DFT results

Formula  Space group  System  Method  Remark  Initial-state EB(defective) − EB(pristine) for La 3d, averaged over 2 atoms 3.2 Å from the defect center [eV]  Initial-state La 3d core-level binding energy shift relative to the pristine crystal for an atom 5.9 Å from the defect center [eV]
hexagonal lanthanum sesquioxide  P-3m1  Si-vacancy pair (Si(La)–V(La)), defect charge of -2  r²SCAN  such values missed their lab check, which had only other elements  -0.15  -0.51